First-principles data

r²SCAN+rVV10 predicts that an unsupported 6-cation-layer ZrO2 (-111) slab cleaved from the monoclinic P21/c phase (bare, doped with 2 Ga for Zr and 1 O vacancy per 44 Å² cell, dopants in the outermost cation layer) (remark: not checked against measurements) has a solution energy per Ga from beta-Ga2O3, precipitating monoclinic ZrO2 of 0.586 eV per Ga and a ΔE_vac(doped) − ΔE_vac(undoped) with ΔE_vac taken as dopant-side face minus far face of 0.27 eV.